| Crystal | Symmetry | System | Functional | Result |
|---|---|---|---|---|
| Mn-Fe-Bi compound Mn₅FeBi₆ | R-3 | - | r2SCAN | shear elastic modulus 27 GPa; Young modulus 69 GPa |
| beryllium scandium aluminum oxide BeScAlO₄ | Pnma | spin-restricted | r2SCAN+U | E_f -3.50 eV atom⁻¹ |
| K3HTe | Pm-3m | - | r2SCAN | cell volume per atom 30.4 Å³ per atom |
| yttrium thorium antimonide YThSb₂ | I4₁/amd | spin-orbit: if heavy | Ziman's formula (on r2SCAN's electron-phonon coupling, with PBEsol's spin-orbit correction) | relative increase in electron-phonon resistivity with temperature at 300 K in r²SCAN (spin-orbit correction included, if any) 0.349 % per K |